AM05 gives tetragonal Cs₂SnCdI₆ in P4/m, No. 83 (biaxially strained by +0.75% in the (100) plane) (remark: doubtful: it includes the strain energy of another functional's geometry) a strain energy per atom of 1.789 meV per atom.